{"compound": "Y5LaSb3As3", "space_group": "Cm", "method": "HSE06", "density of states within about 0.4 eV of the Fermi level [states/eV per atom]": 0.089}